First-principles data

Q: What does r²SCAN give for the (100) surface of Co3Si in Pmmn (5.9 Å film)?
A: The mean distance to the closest neighbouring atom is 2.400 Å, the extent of the slab's atomic coordinates along the surface normal is 4.238 Å and the min. internuclear distance is 2.382 Å.

Q: What does GGA-PBEsol give for the (101) surface plane of Li4SSe in P4/mmm (10.0-Å-thick slab)?
A: The mean distance to the closest neighbouring atom is 2.476 Å, the extent of the slab's atomic coordinates along the surface normal is 8.128 Å and the min. internuclear distance is 2.416 Å.

Task: estimate the HSE result for the (010) surface plane of Ga5P3As2 in Imm2 (9.8-Å-thick slab).
Answer: mean distance to the closest neighbouring atom 2.371 Å, extent of the slab's atomic coordinates along the surface normal 8.285 Å and min. internuclear distance 2.330 Å

Task: estimate the GGA-PBEsol result for the (110) surface of Zr5VRu4 in P4/mmm (6.8 Å film) (remark: doubtful).
Answer: mean distance to the closest neighbouring atom 2.716 Å, extent of the slab's atomic coordinates along the surface normal 4.646 Å and min. internuclear distance 2.637 Å

Task: estimate the GGA-PBEsol result for a (001) surface slab of HfZr2Rh3 (film thickness ~15 Å, plane indexed on the ordered lattice, Ir replacing the outermost Rh atoms).
Answer: mean distance to the closest neighbouring atom 2.697 Å, vertical distance between the top and bottom atoms 12.50 Å and first-neighbor distance from a substitutional site to the film's host atoms 2.676 Å

Task: estimate the r²SCAN result for the (110) surface plane of ScZrNi2 in Fm-3m (8.9-Å-thick slab).
Answer: mean distance to the closest neighbouring atom 2.563 Å, extent of the slab's atomic coordinates along the surface normal 7.144 Å and min. internuclear distance 2.543 Å

Q: What does r²SCAN give for the (010) surface plane of W2Mo2Co in Cm (4.7-Å-thick slab)?
A: The mean distance to the closest neighbouring atom is 2.489 Å, the extent of the slab's atomic coordinates along the surface normal is 3.139 Å and the min. internuclear distance is 2.414 Å.

Q: What does GGA-PBEsol give for a (010) surface slab of BaSr2FeO5 (film thickness ~12 Å, plane indexed on the ordered lattice, Se replacing the outermost O atoms)?
A: The mean distance to the closest neighbouring atom is 2.196 Å, the vertical distance between the top and bottom atoms is 13.27 Å and the first-neighbor distance from a substitutional site to the film's host atoms is 2.664 Å.

Task: estimate the r²SCAN result for the (110) surface plane of Mg4Ga2N in I41/amd (7.5-Å-thick slab).
Answer: mean distance to the closest neighbouring atom 2.213 Å, extent of the slab's atomic coordinates along the surface normal 6.357 Å and min. internuclear distance 1.979 Å

Task: estimate the r²SCAN result for the (001) surface plane of Sr2Pd2In3 in C2/m (7.0-Å-thick slab).
Answer: mean distance to the closest neighbouring atom 2.884 Å, extent of the slab's atomic coordinates along the surface normal 5.918 Å and min. internuclear distance 2.764 Å

Q: What does HSE give for the (11-20) surface of Ba2PI in R-3m (7.0 Å film)?
A: The mean distance to the closest neighbouring atom is 3.181 Å, the extent of the slab's atomic coordinates along the surface normal is 4.939 Å and the min. internuclear distance is 2.962 Å.

Task: estimate the GGA-PBEsol result for the (001) surface of BaMgO2 in Pnma (12.0 Å film).
Answer: mean distance to the closest neighbouring atom 2.116 Å, extent of the slab's atomic coordinates along the surface normal 10.03 Å and min. internuclear distance 1.910 Å

Task: estimate the GGA-PBEsol result for the (110) surface plane of Heusler TiCo2Ge (8.2-Å-thick slab).
Answer: mean distance to the closest neighbouring atom 2.409 Å, extent of the slab's atomic coordinates along the surface normal 6.260 Å and min. internuclear distance 2.323 Å

Q: What does HSE give for the (001) surface plane of BiGaO3 in Pnma (10.8-Å-thick slab)?
A: The mean distance to the closest neighbouring atom is 1.959 Å, the extent of the slab's atomic coordinates along the surface normal is 10.34 Å and the min. internuclear distance is 1.834 Å.

Task: estimate the r²SCAN result for the (100) surface plane of SrPt2CuGa in I-4m2 (4.2-Å-thick slab).
Answer: mean distance to the closest neighbouring atom 2.589 Å, extent of the slab's atomic coordinates along the surface normal 1.994 Å and min. internuclear distance 2.459 Å

Task: estimate the r²SCAN result for the (110) surface plane of Sr3Mg2 in P4/mmm (11.8-Å-thick slab).
Answer: mean distance to the closest neighbouring atom 3.572 Å, extent of the slab's atomic coordinates along the surface normal 9.091 Å and min. internuclear distance 3.469 Å